ordered WSe₀.₅STe₀.₅ (P1); r²SCAN+D3(BJ); volume: 20.6 Å³/atom
Sc₃Si (Pm3̄m); DFT (r2SCAN); volume: 19.9 Å³/atom
MgLi₂SiSe₄ (Pmn2₁); hybrid DFT (HSE06); volume: 23.6 Å³/atom
LaPdGaAl (R3m); DFT-PBEsol; volume: 21.1 Å³/atom
MgGaScSe₂Te₂ (C2); DFT-PBEsol; volume: 29.8 Å³/atom
HfAl5 (Cmmm), -1% uniaxial strain along [001]; DFT-PBEsol; volume: 16.6 Å³/atom
Co₄Ni₅PtCu₂ (I4/mmm); EAM (force field); volume: 11.3 Å³/atom
Y₂In₂GaN₅ (R3̄m), -2.25% (101̄0) biaxial strain; r²SCANh; volume: 12.3 Å³/atom